ZrCuSiAs [P4/nmm], (1 0 0) facet, 7.3 Å film by LDA (remark: doubtful: it includes the strain energy of another functional's geometry) → surface formation energy 1.9 J m-2